DFT results

compound & symmetry & functional & lowest ω$_{opt}$(Γ) (< 0 if imaginary) [cm^-1] \\
\hline
ZnAuZr$_{2}$ & Cmmm & DFT (PBEsol) & 73.83 \\